Computed values

- TiV2CN2 (P3m1): AM05 net magnetic moment μ 0.01 μ_B/atom
- AgNi2AlO4 (I-42m): r2SCAN net magnetic moment μ 0.50 μ_B/atom
- V2WIn (P4/mmm), on the lattice of Ti2WIn: LDA (VWN) net magnetic moment μ 0.00 μ_B/atom
- MnIr2 (Cmmm): LDA net magnetic moment μ 0.16 μ_B/atom
- MoV2S6 (R-3), on the lattice of MoSn2S6: r²SCAN-L net magnetic moment μ 0.44 μ_B/atom
- Fe8Co2SnGe (I4/mmm): PBEsol net magnetic moment μ 1.62 μ_B/atom
- IrWO4 (I4_1md): TM (remark: doubtful: a missing or small moment may come from starting with too little spin, or none) net magnetic moment μ 0.00 μ_B/atom
- FeCd2Ag (P4/mmm), +3% biaxial strain in the (001) plane: r2SCAN net magnetic moment μ 0.71 μ_B/atom